compound  space group  case  theory  remark  result
monoclinic ZnBi2O6  C2, #5  -  PET-MAD-S 1.6 (machine-learned potential)  -  atomic volume 12.8 Å3/atom
cubic NbV4Rh  F-43m, #216  under uniaxial strain of -1.5% in the [001] direction  DFT-PBEsol  -  density of states within about 0.2 eV of the Fermi energy 1.253 states/eV per atom; strain energy per atom 1.851 meV per atom; uniaxial stress (tension positive) -2.775 GPa
monoclinic Rh2NiCu5  C2/m, #12  -  v2-sregTM  -  density of states within about 0.2 eV of the Fermi energy 0.745 states/eV per atom; spin polarisation near the Fermi level -21.70 %; maximum spin magnetic moment on a single atom 0.386 μ_B
monoclinic Sc2IrNi2Pt  C2/m, #12  -  DFT-r2SCAN  -  atomic volume 15.1 Å3/atom
tetragonal TiNb4C4  I4/m, #87  +2% uniaxial deformation along [110], cell otherwise fixed  HSE03  -  calculated band gap E_g 0.00 eV
tetragonal AgCu  P4/mmm, #123  under uniaxial strain of -1.5% in the [110] direction  DFT-PBEsol  -  calculated band gap E_g 0.00 eV
orthorhombic OF2 (oxygen difluoride)  Pnma, #62  external pressure of 8 GPa  r2SCAN+D3(BJ)  doubtful  atomic volume 10.0 Å3/atom
rhombohedral CaYSe2  R-3m, #166  under biaxial strain of +4.5% in the (0001) plane, other dimensions fixed  PET-MAD-S 1.6 (machine-learned potential)  -  strain energy per atom 41.72 meV per atom; mean biaxial stress (tension positive) 5.429 GPa
orthorhombic CoAl2SO8  Cmmm, #65  biaxial ε_∥ = +1.6%, (001) plane  DFT-HSE06  -  longest Al–X distance (X = first-shell neighbor) 2.056 Å; strain along the (001) plane normal -0.631 %
LaIrSiP  P4/nmm  -  DFT-HSE06  -  wavenumber of the lowest-lying optical phonon at the Brillouin zone centre (negative if imaginary) 72.47 1/cm
rhombohedral Ga3N2P  R32, #155  fixed Ga3N2As cell  DFT-HSE06  -  calculated E_g^dir 2.929 eV; directionally averaged hole effective mass (harmonic mean) 1.744 mₑ
cubic Hf4S  Pm-3m, #221  -  DFT-r2SCAN  -  bulk modulus 136 GPa
Rb2KNbO4  I-42m  -  AM05  -  atomic volume 23.7 Å3/atom
tetragonal NbRuCo2  I4/mmm, #139  -  RPA@r2SCAN  doubtful: it includes the strain energy of another functional's geometry  ΔH_f -0.05 eV atom⁻¹
tetragonal ordered Hf0.5Zr0.5Pt6In  I4/mmm, #139  biaxial ε_∥ = +1.5%, (110) plane  DFT-r2SCAN  -  strain along the (110) plane normal -1.799 %
tetragonal AgScSe2  P4_2/m, #84  -  DFT-HSE06  -  ΔH_f -1.12 eV atom⁻¹